| formula | case | theory | remark | F passivation (binding) energy vs. interstitial F at 4.5 Å depth in amorphous Si3N4, EF − EV = 0 in Si, positive if bound [eV] |
|---|---|---|---|---|
| fluorine–nitrogen-vacancy complex in the vicinity of the Si(001)–Si3N4 interface | 0.3 Å into the a-Si3N4 from interface 1 | r2SCAN | one site in one model; the carrier is trapped on other atoms nearby; the defect moves or rebonds away from this site; includes a wider rearrangement of the stack; not checked against measurements | 4.29 |